1. FeNi2 (P-62m), neutral Fe-site vacancy (VFe) (site 1 of 2), Fe-rich environment, 27 atoms per supercell: PBEsol defect formation energy 1.6 eV
2. La3In4Ge (I4/mcm), neutral In-site vacancy (VIn), 32-atom supercell, elemental reference states: r2SCAN defect formation energy 1.4 eV
3. Ti3Ir2Si3 (Cmcm), neutral Si-site vacancy (VSi) (next to 2 Ir and 7 Ti), 48-atom supercell, elemental reference states: PBEsol defect formation energy 4.1 eV
4. Ru3P2 (P-3m1), neutral Ru on the P site (RuP), P-rich environment, 30 atoms per supercell: PBEsol defect formation energy 4.9 eV
5. MgZrCu4 (F-43m), neutral Mg-on-Zr antisite, 24-atom cell, from the pure elements: WC (remark: doubtful: it includes the strain energy of another functional's geometry) defect formation energy 0.0 eV
6. Mg2Rh5CoB2 (P4/mbm), neutral B on the Rh site (BRh) (14-fold site), 40-atom supercell, elemental reference states: MACE-MPA-0 (machine-learned potential) defect formation energy 1.7 eV
7. NpB2 (P6/mmm), neutral Np-site vacancy (VNp), B-rich environment, 24 atoms per supercell: r2SCAN (remark: doubtful) defect formation energy 2.4 eV
8. MgCdZn8Te10 (P1), neutral Te-site vacancy (VTe) (site 7 of 10), 40-atom supercell, elemental reference states: r2SCAN defect formation energy 3.4 eV